Ti substituting for Al at the NiAl(110)/Si-terminated 3C-SiC(111) coincidence interface (most stable site, one solute atom per 1.16 nm², matched at 10:14 surface cells, rotated by 10.9°, SiC strained by 1.4% and -0.6%) was studied in r2SCAN meta-GGA (remark: an idealized interface, with no sites tried inside the SiC), where its d_min(Ti-Ni) at the Ti solute equals 2.42 Å, its d_min(Ti-Si) at the Ti solute equals 2.59 Å, its d_min(Ti-C) at the Ti solute equals 2.66 Å, its d_min(Ti-Al) at the Ti solute equals 2.88 Å, its Bader charge on the Ti solute atom equals 1.42 e and its Hirshfeld magnetic moment on the Ti solute atom equals 0.00 μB.